Calculated properties

α-quartz SiO2, nearest-neighbor As_Si–S_O pair, charge 0, spin 1/2, about C1 symmetry, nucleus: S with 1 Si at 2.07 Å and 1 As at 2.34 Å, part of the defect and with the most spin by hybrid DFT (HSE06) (remark: the isotropic part lacks core polarization) => ³³S HFC tensor principal component (smallest in magnitude) -31.6 MHz, ³³S A-tensor eigenvalue with the middle absolute value -32.2 MHz, largest-magnitude principal component of A(³³S) 116 MHz